Calculated properties

When B on Si's site next to a vacancy of N in Si2N2O [Cmc21] (charge 0, C1 symmetry, atom: the defect's B, with 1 O and 2 N as neighbours) is calculated with r²SCAN, the maximum eigenvalue of the atom's 3×3 on-site Hessian block (all other atoms frozen) is 43.4 eV/Å², the second-largest eigenvalue of the single-atom Hessian (all other atoms frozen) is 35.7 eV/Å² and the smallest eigenvalue of the on-site force-constant matrix with all other atoms held fixed is 16.1 eV/Å².

We ran ωB97X-D3(BJ) on gaseous MoO2Br⁺ (singlet, cation of: bromodioxomolybdenum) and found that its Mo(center)–O(ligand) distance is 1.636 angstrom, its internuclear separation R(Mo–Br) is 2.323 angstrom, its bromine–molybdenum–oxygen angle is 109 degrees and its angle subtended at Mo by two O atoms is 105 degrees.

When hydroxylated monoclinic HfO₂ (001) surface with 7.6 bridging OH/nm², after uptake of 3.8 HCl/nm² (surface area of 1.05 nm² per cell) is calculated with r²SCAN+rVV10 (remark: from a provisional projection), the mean Cl-Hf ICOHP for added Cl bonded to 1 Hf is -3.62 eV and the mean ICOBI per Cl–Hf bond, added Cl with 1 Hf neighbors is 0.57.

We ran RPBE//r²SCAN+rVV10 on the reaction Si* + F* + SiCl4(g) → SiCl* + SiFCl3(g) at a top Si atom (originally bonded to 3 N and 1 F) on β-Si₃N₄(0001) with F and NH coverages of 6.0 and 6.0 nm⁻², respectively (surface area of 1.50 nm² per cell) (remark: not checked against measurements) and found that its ΔE_uptake of the ligand is 0.24 eV.

We ran r²SCAN on an In atom (bonded to 5 O; to 6 O without the defect; 2.64 Å from the defect) at interstitial H (charge -1; as H on metal; nearest metals Ga at 1.5 Å, Zn at 2.5 Å, In at 2.6 Å, Zn at 2.9 Å and In at 3.3 Å) in InGaZnO₄ (amorphous, quench rate = 270 K/ps) (remark: such values missed their lab check, which had only other elements; a learned potential made the glass; usually not the lowest form at this charge) and found that its ¹¹⁵In quadrupole coupling C_Q (eQV_zz/h) is 272 MHz and its electric-field-gradient (EFG) asymmetry η is 0.40.

We ran r²SCAN+rVV10 on the band of the Si-O stretch of OH bonded to Si (mixed with the bend of OH bonded to Si; motion of the slab's own bonds; 2 modes per cell) at the reacting site before the step Mo(CO)6 → Mo(CO)5* + CO on OH-terminated α-cristobalite SiO₂(101) with 4.9 single Si-OH groups per nm² (in-plane cell area of 1.6 nm²) (remark: such values missed their lab check in r2SCAN+rVV10) and found that its intensity-weighted band center in the harmonic approximation is 908 cm^-1.

When the phosphorus–titanium neutral-atom pair in isolation (lowest state found, E(AB) − E(A) − E(B)) is calculated with scalar-relativistic Hartree-Fock (remark: not checked against measurements), the interaction potential at an internuclear distance of 1 Å is 75.59 eV, the interaction potential at an internuclear distance of 1.1 Å is 48.88 eV, the interaction potential at an internuclear distance of 1.2 Å is 32.35 eV, the interaction potential at an internuclear distance of 1.3 Å is 21.58 eV, the interaction potential at an internuclear distance of 1.4 Å is 14.60 eV and the interaction potential at an internuclear distance of 1.5 Å is 9.930 eV.

When the recoil ejection of SiF from the surface of hydrogen-terminated silicon (100)-(2×1) with singly capped dimer atoms and 5.1 × 10¹⁴ cm⁻² of fluorine in place of hydrogen (1.18 nm² cell, 0 K, one simulation of a 8.61 eV kick along the outward normal to the whole SiF unit, which is anchored by 3 Si-Si bonds and whose Si sits 1.52 Å below the top atom) is calculated with r²SCAN molecular dynamics, the restoring force on SiF at 8.8 fs is 3.38 eV/Å, the restoring force on SiF at 19.3 fs is 4.50 eV/Å, the restoring force on SiF at 29.8 fs is 2.57 eV/Å, the restoring force on SiF at 44.8 fs is 1.21 eV/Å, the restoring force on SiF at 61.3 fs is 1.09 eV/Å and the restoring force on SiF at 79.3 fs is 1.03 eV/Å.